First-principles data

We ran r2SCAN on zircon-type PaSiO4 and found that its formation enthalpy is -3.41 eV per atom. We ran r2SCAN on As2 Si2 Te1 in Cmc21 and found that its formation enthalpy is -0.04 eV per atom. When Cl1 F4 Pb2 Rb1 in P4mm is calculated with HSEsol, the formation enthalpy is -2.29 eV per atom. When ZrSb in P63/mmc is calculated with r2SCAN+rVV10, the formation enthalpy is -0.80 eV per atom. We ran r2SCAN on Ni1 Pt2 Y1 in R-3m and found that its formation enthalpy is -0.87 eV per atom. When Ge1 Ru2 Si1 Sr1 in Fdd2 is calculated with PBE, the formation enthalpy is -0.57 eV per atom. We ran r2SCAN+U on Cr1 O6 Rh1 Sr2 in Cmc21 and found that its formation enthalpy is -2.28 eV per atom. When CsLiMoO4 in F-43m is calculated with r2SCAN0, the formation enthalpy is -2.20 eV per atom.